Formula & Space group & Theory & Remark & Result & experiment \\
\hline
SrSiF6 & Fm-3m & r2SCAN & - & magnetic moment per atom 0.00 μB per atom & - \\
Li3YBi2 & P-3m1 & r2SCAN & - & formation energy -0.81 eV/atom & - \\
Ca4In2N & Cmmm & r2SCAN+rVV10 & - & mean atomic volume 24.5 Å^3/atom & - \\
CsTlBr2 & Amm2 & r2SCAN+rVV10 & - & theoretical direct band gap 3.21 eV & - \\
CsCl-type CaTl & Pm-3m & r2SCAN & - & solar absorptivity of a planar surface 26 %; plasmonic figure of merit −ε′/ε″ at 250 nm 0.17; 250 nm reflectivity 38 %; T_vis (daylight, 10 nm thick film) 51 % & - \\
Sn2P2Se6 & Pc & r2SCAN+rVV10 & - & density ρ 4.90 g/cm³; signed distance to the hull of all other phases (positive above) 9 meV per atom; atomization energy per atom 3.32 eV/atom & Sn2P2Se6 (phase not stated): density = 5.11 g/cm³ (monoclinic) \\
Be(SeCN)2 & Fdd2 & r2SCAN+rVV10 & - & frequency of the lowest Γ-point optical mode 6 cm-1; highest Γ-point phonon frequency including LO–TO splitting 2218 cm-1 & - \\
Ba2ZnO2Br2 & C2/m & an optimally tuned hybrid (PBE-based) & - & tuned fraction of short-range exact exchange 25.4 %; mean-square spread of the Wannier orbital chosen for optimal tuning 1.65 Å² & - \\
Rb2CdTiSe4 & Fddd & r2SCAN with independent particles and HSE06's gap, at 589 nm & - & Δn at 589 nm (for hν < direct Eg) 0.138; sub-direct-gap refractive index n(589 nm) 2.26 & - \\
Zr6CoAs2 & P-62m & r2SCAN & - & mean atomic volume 19.4 Å^3/atom & - \\
PbHg2Br3Cl3 & R3 & r2SCAN+rVV10 & - & mean atomic volume 29.3 Å^3/atom & - \\
LiCl & P63/mmc & r2SCAN & - & formation energy -2.05 eV/atom & LiCl (Fm-3m): formation enthalpy = -409.9 kJ/mol, or -2.124 eV/atom (298 K) \\
Cs2RbCl3F12 & C2/m & HSE06 & - & electronic contribution to the dielectric constant 2.21; frequency of the lowest Γ-point optical mode -10 cm-1; highest Γ-point phonon frequency including LO–TO splitting 684 cm-1 & - \\
AgCu2PSe3S & Pmn21 & HSE06 & - & theoretical direct band gap 1.72 eV & - \\
Zn4TeS3 & I-42m & r2SCAN & - & ε(0) 9.3 & - \\
Ca2Pb & P63/mmc & r2SCAN & - & formation energy -0.70 eV/atom & Ca2Pb (Pnma): formation enthalpy = -0.744 eV/atom (298 K) \\
Pd2AsTe3Se3 & R3 & LDA & - & magnetic moment per atom 0.00 μB per atom & - \\
Zn2NBr & Pna21 & r2SCAN+rVV10 & without LO-TO splitting & highest optical phonon frequency at Γ 711 cm-1 & - \\
NbO2F & Cc & HSE06 & - & theoretical energy band gap 4.00 eV & NbO2F (ReO3 type, Pm-3m): optical gap = 3.1 eV (diffuse reflectance) \\
Be4P2Te & I-4m2 & HSE06 & - & theoretical direct band gap 1.68 eV; density ρ 3.46 g/cm³; signed distance to the hull of all other phases (positive above) 53 meV per atom & - \\
1T-ZrS2 & - & r2SCAN+D4 & - & formation energy -1.80 eV/atom & formation enthalpy = -577.4 kJ/mol (hexagonal, 298 K) \\
ThS & Fm-3m & phonons alone in PBEsol, at 300 K & - & 300 K mean free path of conduction electrons 15.6 nm & - \\
Pt2Sc2O7 & Fd-3m & r2SCAN & - & density ρ 8.20 g/cm³; signed distance to the hull of all other phases (positive above) -57 meV per atom; atomization energy per atom 5.72 eV/atom & - \\
Na2Zn(CO3)2 & R-3 & HSE06 & - & theoretical direct band gap 6.37 eV & - \\